First-principles data

According to r2SCAN+rVV10, the reaction Si-H + H2O → Si-OH + H2 of one molecule with one Si-H bond in amorphous SiCN:H with a hydrogen content of 39 at.% (simulation cell Si$_{36}$N$_{22}$C$_{28}$H$_{54}$) (at one 1.48 Å bond picked for a low product, with the attacked Si bonded to 2 H, 1 N and 1 C, and the leaving H to 1 Si, with the molecule beside it, before it reacts) (remark: the glass is a bond-switching model) has a distance of the departing hydrogen atom from the attacked silicon atom of 1.48 Å, a separation between the Si under attack and the incoming molecule's O of 3.46 Å, an interatomic distance between the reacting molecule's O and the migrating H of 0.97 Å and a H–H distance between the leaving and transferred atoms of 1.91 Å.
According to r2SCAN+rVV10, the reaction Si-H + H2O → Si-OH + H2 of one molecule with one Si-H bond in hydrogenated amorphous silicon carbide (SiC:H) with 42% H (modelled as Si40C44H60) (at one 1.48 Å bond picked as typical, with the attacked Si bonded to H at 1.48, C at 1.92, C at 1.93 and C at 2.03 Å, and the leaving H to 1 Si, with the molecule beside it, before it reacts) (remark: the glass is a bond-switching model) has a distance of the departing hydrogen atom from the attacked silicon atom of 1.48 Å, a separation between the Si under attack and the incoming molecule's O of 4.99 Å, an interatomic distance between the reacting molecule's O and the migrating H of 0.97 Å and a H–H distance between the leaving and transferred atoms of 3.24 Å.
At the r2SCAN+rVV10 level, the reaction Si-H + HF → Si-F + H2 of one molecule with one Si-H bond in a-Si:H (10% H, H$_{12}$Si$_{108}$ cell) (at one 1.5 Å bond picked for a low product, with the attacked Si bonded to 1 H and 3 Si, and the leaving H to 1 Si, with the molecule beside it, before it reacts) (remark: a learned potential made the glass) shows a distance of the departing hydrogen atom from the attacked silicon atom of 1.52 Å, a separation between the Si under attack and the incoming molecule's F of 3.56 Å, an interatomic distance between the reacting molecule's F and the migrating H of 0.96 Å and a H–H distance between the leaving and transferred atoms of 1.41 Å.
At the r2SCAN+rVV10 level, the reaction Si-H + CH3OH → Si-OCH3 + H2 of one molecule with one Si-H bond in hydrogenated silicon nitride glass (SiN:H, H atomic fraction 20%) represented by Si$_{44}$N$_{62}$H$_{26}$ (at one 1.48 Å bond picked for a low transition state, with the attacked Si bonded to 1 H and 3 N, and the leaving H to 1 Si, with the molecule beside it, before it reacts) (remark: the glass is a bond-switching model) shows a distance of the departing hydrogen atom from the attacked silicon atom of 1.48 Å, a separation between the Si under attack and the incoming molecule's O of 4.86 Å, an interatomic distance between the reacting molecule's O and the migrating H of 0.97 Å and a H–H distance between the leaving and transferred atoms of 5.46 Å.